First-principles data

At the GGA-PBE level, Sc$_4$InN$_5$ (scandium indium nitride) (I4/m, #87) shows a hole mass (harmonic mean over directions) of 0.438 m_e.